Computed values

compound; space group; theory; result
Bi2O5S; Aem2; DFT-r2SCAN; "D_calc 6.96 g cm⁻³; energy above the convex hull of competing phases 72 meV/atom; E_coh 4.05 eV per atom"
La2OSn; P4/nmm; r2SCAN+rVV10; "D_calc 6.51 g cm⁻³; energy above the convex hull of competing phases -10 meV/atom; E_coh 5.81 eV per atom; DOS(EF) 0.27 per eV per atom"